At the PBEsol+DMFT level, Fe1 Ge1 Ni2 O6 in R3, rhombohedral shows a maximum PM-phase persistent d-shell moment of 4.660 μB and a max. d-shell μ$_{inst}$ of 4.697 μB.
At the LDA level, Ni6 Rh3 Ta1 V2 in C2/m, monoclinic shows a mean density of states in a window of roughly ±0.4 eV centred on E$_{F}$ of 0.937 states/eV per atom.
At the PBEsol level, neutral interstitial As (As$_{i}$) in iron(III) arsenate in C2, monoclinic (24 atoms per supercell) (remark: doubtful: the moment doesn't fit the electron count, so bands are partly filled on this k-mesh) shows a total magnetization of the cell of 0.794 μB and a maximum local spin moment of 3.589 μB.
At the PBEsol level, Ca2MoO5 in C2 shows an E$_{f}$ of -2.7 eV/atom.
At the HSEsol level, a (101) slab of Bi2 Si1 Ti4 (film thickness ~9 Å, plane indexed on the ordered lattice, Zr replacing the outermost Ti atoms) shows a mean density of states in a window of roughly ±0.2 eV centred on E$_{F}$ of 0.650 states/eV per atom.
At the HSE06 level, a neutral vacant Ti site (Va$_{Ti}$) (site 2 of 3) in In6 Ti5 in Immm, orthorhombic (in the titanium-rich limit, using a cell of 33 atoms) (remark: doubtful: it includes the strain energy of another functional's geometry) shows a formation enthalpy of -0.7 eV.
At the r2SCAN level, LaY2Ga6 in R-3m shows a V/N of 22 Å³ per atom.
At the PBEsol level, H2 Li1 Na1 Se2 in Pnn2, orthorhombic shows an average ε$_{∞}$ of 3.203 and a directionally averaged long-wavelength refractive index of 1.790.